Computed values

Calculations on Mn2SeTe in P-6m2 with DFT-LDA yield a lowest optical phonon at the zone centre (negative if imaginary) of 104.4 cm⁻¹.
Calculations on wurtzite HgTe (-1.5% biaxial strain in the (11-20) plane) with Stillinger-Weber (force field) yield a lowest optical phonon at the zone centre (negative if imaginary) of 37.31 cm⁻¹.
With PET-OMAD-S (machine-learned potential), we obtain for Ag9BiGaIn in P3m1 a lowest optical phonon at the zone centre (negative if imaginary) of 44.88 cm⁻¹.
With PET-OMAD-S (machine-learned potential), we obtain for ordered AlP0.5As0.5 in Pmn2_1 a lowest optical phonon at the zone centre (negative if imaginary) of 81.74 cm⁻¹.
Calculations on MgCdF4 in Cmmm (+3% biaxial strain in the (010) plane, other dimensions held) with PET-OMAD-S (machine-learned potential) yield a lowest optical phonon at the zone centre (negative if imaginary) of 79.97 cm⁻¹.
With DFT (PBE), we obtain for GeLuNbO8Si in I-4m2 a lowest optical phonon at the zone centre (negative if imaginary) of 111.3 cm⁻¹, a mean electronic relative permittivity of 4.694 and a long-wavelength refractive index (mean over directions) of 2.166.
Calculations on CSi3 in P3m1 with DFT-LDA yield a lowest optical phonon at the zone centre (negative if imaginary) of 134.7 cm⁻¹.
Calculations on In3O6Sc in R3 with DFT (PBE) yield a lowest optical phonon at the zone centre (negative if imaginary) of 125.8 cm⁻¹.
Calculations on PdCo3 in P-6m2 with DFT (PBE) yield a lowest optical phonon at the zone centre (negative if imaginary) of 84.58 cm⁻¹.
With Tersoff (force field), we obtain for ordered Ge0.125Si0.875 in P-43m (-3.6% biaxial strain in the (001) plane, other dimensions held) a lowest optical phonon at the zone centre (negative if imaginary) of 195.7 cm⁻¹.
With MACE-MPA-0 (machine-learned potential), we obtain for KO6ScZr2 in I-42m a lowest optical phonon at the zone centre (negative if imaginary) of -219.0 cm⁻¹.
With DFT (PBEsol), we obtain for ScZn2 in I4/mmm a lowest optical phonon at the zone centre (negative if imaginary) of 148.2 cm⁻¹.
Calculations on AlAs5In4PSb in Cm with PET-OMat-S (machine-learned potential) yield a lowest optical phonon at the zone centre (negative if imaginary) of 36.23 cm⁻¹.
With PET-MAD-S 1.6 (machine-learned potential), we obtain for inverse perovskite OSnSr3 (-2% uniaxial strain along [110]) a lowest optical phonon at the zone centre (negative if imaginary) of 87.34 cm⁻¹.
Calculations on Co3FeMnNi3 in R-3m with MEAM (force field) yield a lowest optical phonon at the zone centre (negative if imaginary) of 133.1 cm⁻¹.
Calculations on ordered In0.25Ga0.75P0.5Sb0.5 in Pm with MACE-MPA-0 (machine-learned potential) yield a lowest optical phonon at the zone centre (negative if imaginary) of 41.58 cm⁻¹.
With r2SCAN meta-GGA, we obtain for SiTi in Cmmm (+1.5% biaxial strain in the (001) plane) a lowest optical phonon at the zone centre (negative if imaginary) of 142.4 cm⁻¹.
With DFT (PBE), we obtain for TaRuIrCo in Pmmm a lowest optical phonon at the zone centre (negative if imaginary) of 119.3 cm⁻¹.
With DFT (PBE), we obtain for YScInN3 in P3m1 a lowest optical phonon at the zone centre (negative if imaginary) of 97.77 cm⁻¹.
Calculations on N2ScY in P2/m with PET-OMAD-S (machine-learned potential) yield a lowest optical phonon at the zone centre (negative if imaginary) of 121.9 cm⁻¹.
Calculations on GaS in R-3m (+2.4% biaxial strain in the (0001) plane) with DFT-LDA yield a lowest optical phonon at the zone centre (negative if imaginary) of 72.89 cm⁻¹.
With r2SCAN meta-GGA, we obtain for monoclinic Ag2CO3 a lowest optical phonon at the zone centre (negative if imaginary) of 16.62 cm⁻¹.
Calculations on ordered GaTe0.25Se0.25S0.5 in P3m1 (-3% biaxial strain in the (0001) plane) with PBE+D3(BJ) yield a lowest optical phonon at the zone centre (negative if imaginary) of 20.77 cm⁻¹.
Calculations on Cs2FeAsI in Ima2 with PET-OMat-S (machine-learned potential) (remark: doubtful: it relaxed to a cell whose proportions differ from the given one's by over 8%) yield a lowest optical phonon at the zone centre (negative if imaginary) of 26.97 cm⁻¹.